r²SCAN predicts that MgLi2SnTe4 in I-4, no. 82 (remark: without LO-TO splitting) has a highest-frequency Γ mode without LO–TO splitting of 316 cm⁻¹.

SevenNet-l3i5 (machine-learned potential) predicts that B2 TiRu in Pm-3m (-4.5% uniaxial strain along [111], other dimensions held) (remark: without LO-TO splitting) has a highest-frequency Γ mode without LO–TO splitting of 227 cm⁻¹.